When Cl8GeRb6 (R-3) is calculated with r2SCAN+SOC, the valence-band spin splitting is 0.00 meV, the spin-splitting parameter α of the valence band is 0.00 eV Å, the split-off gap in the conduction band is 0.17 eV, the spin-splitting energy ΔE (CB) is 0.00 meV and the linear spin-splitting coefficient of the conduction band is 0.00 eV Å.
When AsIrS (Pca21) is calculated with r2SCAN+SOC, the valence-band spin splitting is 110 meV, the spin-splitting energy ΔE (CB) is 11 meV and the linear spin-splitting coefficient of the conduction band is 0.24 eV Å.
When Rb2SnBr3Cl (Immm) is calculated with r2SCAN+SOC, the valence-band spin splitting is 0.00 meV, the spin-splitting parameter α of the valence band is 0.00 eV Å, the spin-splitting energy ΔE (CB) is 0.00 meV and the linear spin-splitting coefficient of the conduction band is 0.00 eV Å.
When Br6CePb (R-3) is calculated with r2SCAN+SOC, the valence-band spin splitting is 0.00 meV, the spin-splitting parameter α of the valence band is 0.00 eV Å, the spin-splitting energy ΔE (CB) is 0.00 meV and the linear spin-splitting coefficient of the conduction band is 0.00 eV Å.
We ran r2SCAN+SOC on CsF6Pa (R-3) and found that its valence-band spin splitting is 0.00 meV, its spin-splitting parameter α of the valence band is 0.00 eV Å, its spin-splitting energy ΔE (CB) is 0.00 meV and its linear spin-splitting coefficient of the conduction band is 0.00 eV Å.
When Cl2H2Th (R-3m) is calculated with r2SCAN+SOC, the valence-band spin splitting is 0.00 meV, the spin-splitting parameter α of the valence band is 0.00 eV Å, the spin-splitting energy ΔE (CB) is 0.00 meV and the linear spin-splitting coefficient of the conduction band is 0.00 eV Å.
When As2Br2Hg3 (P-1) is calculated with r2SCAN+SOC, the valence-band spin splitting is 0.00 meV, the spin-splitting parameter α of the valence band is 0.00 eV Å, the spin-splitting energy ΔE (CB) is 0.00 meV and the linear spin-splitting coefficient of the conduction band is 0.00 eV Å.
We ran r2SCAN+SOC on LuNa2O8PW (Ibca) and found that its valence-band spin splitting is 0.00 meV, its spin-splitting parameter α of the valence band is 0.00 eV Å, its spin-splitting energy ΔE (CB) is 0.00 meV and its linear spin-splitting coefficient of the conduction band is 0.00 eV Å.
We ran r2SCAN+SOC on PbBi2O4 (C2/m) and found that its valence-band spin splitting is 0.00 meV, its spin-splitting parameter α of the valence band is 0.00 eV Å, its spin-splitting energy ΔE (CB) is 0.00 meV and its linear spin-splitting coefficient of the conduction band is 0.00 eV Å.
We ran r2SCAN+SOC on lanthanum magnesium titanate (R-3) and found that its valence-band spin splitting is 0.00 meV, its spin-splitting parameter α of the valence band is 0.00 eV Å, its spin-splitting energy ΔE (CB) is 0.00 meV and its linear spin-splitting coefficient of the conduction band is 0.00 eV Å.
We ran r2SCAN+SOC on C8H7BrO4 (P21/c) and found that its valence-band spin splitting is 0.00 meV, its spin-splitting parameter α of the valence band is 0.00 eV Å, its spin-splitting energy ΔE (CB) is 0.00 meV and its linear spin-splitting coefficient of the conduction band is 0.00 eV Å.
We ran r2SCAN+SOC on C12H18N6O (C2/c) and found that its valence-band spin splitting is 0.00 meV, its spin-splitting parameter α of the valence band is 0.00 eV Å, its spin-splitting energy ΔE (CB) is 0.00 meV and its linear spin-splitting coefficient of the conduction band is 0.00 eV Å.
We ran r2SCAN+SOC on C16H18ClNO3 (P-1) and found that its valence-band spin splitting is 0.00 meV, its spin-splitting parameter α of the valence band is 0.00 eV Å, its spin-splitting energy ΔE (CB) is 0.00 meV and its linear spin-splitting coefficient of the conduction band is 0.00 eV Å.
We ran r2SCAN+SOC on AgHSe (Aem2) and found that its valence-band spin splitting is 0.00 meV, its spin-splitting parameter α of the valence band is 0.08 eV Å and its spin-splitting energy ΔE (CB) is 0.00 meV.
We ran r2SCAN+SOC on Ac2Cs3LaO6 (C2/m) and found that its valence-band spin splitting is 0.00 meV, its spin-splitting parameter α of the valence band is 0.00 eV Å, its spin-splitting energy ΔE (CB) is 0.00 meV and its linear spin-splitting coefficient of the conduction band is 0.00 eV Å.
When Ba6N6OW2 (R-3) is calculated with r2SCAN+SOC, the valence-band spin splitting is 0.00 meV, the spin-splitting parameter α of the valence band is 0.00 eV Å, the spin-splitting energy ΔE (CB) is 0.00 meV and the linear spin-splitting coefficient of the conduction band is 0.00 eV Å.